Calculated properties

compound & space group & system & functional & remark & result & experiment \\
\hline
ε-TiH2 & I4/mmm, #139 & (110) plane strained biaxially by -0.5% & PET-OMat-S (machine-learned potential) & - & strain energy per atom 0.076 meV per atom; average in-plane stress (tensile positive) -0.336 GPa & - \\
hcp Mg & P63/mmc, #194 & (11-20) plane strained biaxially by -0.8% & DFT (PBEsol) & - & DOS within ~0.2 eV of EF 0.377 states/eV per atom; strain energy per atom 0.775 meV per atom; average in-plane stress (tensile positive) -0.699 GPa & - \\
InGaSTe & Pm, #6 & - & MACE-MPA-0 (machine-learned potential) & - & bulk modulus B0 23 GPa & - \\
Ti3NiSi4 & Pm, #6 & (100) plane strained biaxially by -1.5% & MACE-MPA-0 (machine-learned potential) & - & strain energy per atom 4.080 meV per atom; average in-plane stress (tensile positive) -3.074 GPa & - \\
Bi2CdS4 & I-42d, #122 & at p = 6 GPa & DFT (PBE) & - & ρ 7.483 g cm⁻³; mean nearest-neighbour distance 2.677 angstrom; smallest first-neighbour distance of cadmium 2.646 angstrom; longest Cd–X distance (X = first-shell neighbor) 2.646 angstrom; relative volume change -22.76 % & - \\
CaCoO3 & Pm-3m, #221 & at p = 12 GPa & DFT (PBEsol) & - & cell length a 3.633 angstrom; ρ 5.091 g cm⁻³; mean nearest-neighbour distance 1.967 angstrom; smallest first-neighbour distance of calcium 2.569 angstrom; longest Ca–X distance (X = first-shell neighbor) 2.569 angstrom; relative volume change -5.632 % & CaCoO3 (cubic perovskite, Pm-3m) at ambient pressure: a = 3.734 Å \\
NbSi7C8 & P3m1, #156 & - & GFN1-xTB (tight binding) & - & V/N 11.6 A^3/atom & - \\
MgZnTe2O8 & P2, #3 & - & DFT (PBE) & doubtful & harmonic average of the effective mass of holes over crystal directions 4.073 mₑ & - \\